harmonic transition-state theory on r2SCAN+rVV10//rev-vdW-DF2 run on reaction Al(C2H5)3* → Al(C2H5)2* + C2H5* on Al-terminated γ-TiAl(110) precovered with 3.7 N(CH3)2 per nm², lateral cell area: 1.37 nm² (remark: the same calculation in rev-vdW-DF2 missed its lab check on clean surfaces' barriers; the barrier may be far too high, as the path may not begin at the reactant's lowest pose; the layer rearranges into a higher form than its reference, and a lower one may exist; getting through the layer probably has a higher barrier; the slab's lower magnetic state isn't used; may be too fast, as any rise to the separated fragments isn't counted) finished: common logarithm of the reaction probability per surface collision from the gas phase at 300 °C, layer blocking not included = -8.1
harmonic transition-state theory on optB88-vdW//rev-vdW-DF2 run on elementary step CH3OH* ⟶ CH2OH* + H* on a Ru(0001) surface precovered with hexafluoroacetylacetonate at 1.3 nm⁻², 1.59 nm² cell, hfac: hexafluoroacetylacetonate (remark: the same calculation in rev-vdW-DF2 missed its lab check on clean surfaces' barriers; any barrier to entering the layer is left out) finished: common logarithm of the reaction probability per surface collision from the gas phase at 300 °C, layer blocking not included = -1.0
harmonic transition-state theory on r2SCAN+rVV10//rev-vdW-DF2 run on elementary step N2H4* ⟶ NH2NH* + H* on a Rh(211) surface precovered with hexafluoroacetylacetonate at 1.7 nm⁻², 1.78 nm² cell, hfac: hexafluoroacetylacetonate (remark: the same calculation in rev-vdW-DF2 missed its lab check on clean surfaces' barriers; the layer has a lower arrangement that the search missed; the barrier may be too high, as the path starts above the reactants' lowest state; the layer rearranges into a higher form than its reference, and a lower one may exist; the search may have missed a lower arrangement of the layer; any barrier to entering the layer is left out; the slab's lower magnetic state isn't used) finished: common logarithm of the reaction probability per surface collision from the gas phase at 300 °C, layer blocking not included = 0.0
harmonic transition-state theory on RPBE//rev-vdW-DF2 run on Ir(CH2CHCH2)(CO)3(ads) → Ir(CH2CCH2)(CO)3(ads) + H(ads) on Ir(211) at a H precoverage of 5.5 nm⁻², lateral cell area: 1.82 nm² (remark: may be too fast, as any rise to the separated fragments isn't counted) finished: common logarithm of the reaction probability per surface collision from the gas phase at 300 °C, layer blocking not included = -3.0
harmonic transition-state theory on RPBE//rev-vdW-DF2 run on the reaction Si3H8* → SiH3SiHSiH3* + H* on Si-terminated IrSi(011) (axes b < a < c) precovered with 4.4 PF3 per nm², 1.57 nm² cell finished: common logarithm of the reaction probability per surface collision from the gas phase at 300 °C, layer blocking not included = -30.1
harmonic transition-state theory on rev-vdW-DF2 run on reaction Mo(CH2CHCH2)Cp(CO)2* → Mo(cyclo[CCHCHCHCH])(CH2CHCH2)(CO)2* + H* on Mo(321) precovered with 6.6 CO per nm², lateral cell area: 1.67 nm² (remark: this method missed its lab check on clean surfaces' barriers; the barrier may be far too high, as the path may not begin at the reactant's lowest pose; the barrier may be too low, as DFT didn't follow the whole path; any barrier to entering the layer is left out; may be too fast, as any rise to the separated fragments isn't counted) finished: common logarithm of the reaction probability per surface collision from the gas phase at 300 °C, layer blocking not included = 0.0
harmonic transition-state theory on optB88-vdW//rev-vdW-DF2 run on Al(CH3)2Cl* → Al(CH3)Cl* + CH3* on CO-precovered (8.5 nm⁻²) Al/Ni-terminated NiAl(110), lateral cell area: 0.94 nm² (remark: the same calculation in rev-vdW-DF2 missed its lab check on clean surfaces' barriers; the barrier may be too high, as the path starts above the reactants' lowest state; any barrier to entering the layer is left out; may be too fast, as any rise to the separated fragments isn't counted) finished: common logarithm of the reaction probability per surface collision from the gas phase at 300 °C, layer blocking not included = -6.5
harmonic transition-state theory on r2SCAN+rVV10//rev-vdW-DF2 run on Cl loss from adsorbed SiHCl3 to give SiHCl2* and Cl* on the Ni/Si termination of NiSi(111) after preadsorption of 8.6 CO/nm², lateral cell area: 1.16 nm² (remark: the same calculation in rev-vdW-DF2 missed its lab check on clean surfaces' barriers; the barrier may be too high, as the path starts above the reactants' lowest state; the surface itself rearranges; the layer rearranges into a higher form than its reference, and a lower one may exist; further bonds break past the saddle) finished: common logarithm of the reaction probability per surface collision from the gas phase at 300 °C, layer blocking not included = -23.2
harmonic transition-state theory on r2SCAN+rVV10//rev-vdW-DF2 run on H loss from adsorbed Co(CH2CHCH2)(CO)3 to give Co(CH2CHCH)(CO)3* and H* on the Co/Si termination of CoSi(100) after preadsorption of 2.6 CH2CHCH2/nm², lateral cell area: 1.56 nm² (remark: the same calculation in rev-vdW-DF2 missed its lab check on clean surfaces' barriers; any barrier to entering the layer is left out; the slab's lower magnetic state isn't used; may be too fast, as any rise to the separated fragments isn't counted) finished: common logarithm of the reaction probability per surface collision from the gas phase at 300 °C, layer blocking not included = 0.0
harmonic transition-state theory on r2SCAN+rVV10//rev-vdW-DF2 run on reaction Al(C2H5)3* → Al(C2H5)2* + C2H5* on Al-terminated θ-CuAl2(001) precovered with 2.2 Me-amd per nm², 1.83 nm² cell, Me-amd: N,N'-dimethylacetamidinate (remark: the same calculation in rev-vdW-DF2 missed its lab check on clean surfaces' barriers; the layer has a lower arrangement that the search missed; the barrier may be too high, as the path starts above the reactants' lowest state; the saddle has no imaginary mode on a rigid slab; the layer rearranges into a higher form than its reference, and a lower one may exist; may be too fast, as any rise to the separated fragments isn't counted) finished: common logarithm of the reaction probability per surface collision from the gas phase at 300 °C, layer blocking not included = -0.2
harmonic transition-state theory on r2SCAN+rVV10//rev-vdW-DF2 run on reaction Co(Me-amd)2* → Co(Me-amd)* + Me-amd* on Si-terminated CoSi2(111) precovered with 6.1 Co per nm², 1.49 nm² cell, Me-amd: N,N'-dimethylacetamidinate (remark: the same calculation in rev-vdW-DF2 missed its lab check on clean surfaces' barriers; the barrier may be too high, as the path starts above the reactants' lowest state; DFT didn't follow the whole path; may be too fast, as any rise to the separated fragments isn't counted; may be bound too weakly, as this method favours another spin) finished: log10 of the reaction probability per gas-surface collision at 300 °C = 0.0
harmonic transition-state theory on RPBE//rev-vdW-DF2 run on TaI5* scission to TaI4* + I* on Si-terminated TaSi2 (10-12) precovered by 6.5 I nm⁻², lateral cell area: 1.53 nm² (remark: the surface itself rearranges; the search may have missed a lower arrangement of the layer; the barrier may be too low, as DFT didn't follow the whole path; may be too fast, as any rise to the separated fragments isn't counted) finished: common logarithm of the reaction probability per surface collision from the gas phase at 300 °C, layer blocking not included = -18.6